DFT results

With r2SCAN, we obtain for the recoil ejection of MoO4 from the surface of monolayer of MoS2, then modified (S replaced by 2 O: 11.5 per nm²) (collective kick of the MoO4 unit (shared ligands in) along the surface normal, outward, 2 Mo–O and 3 O–Mo bonds to the surface, Mo at −1.85 Å relative to the highest atom, 1.40 nm² cell, 0 K) a mean Bader charge ⟨q_O⟩ of its bonding partners before the recoil of -0.96 e.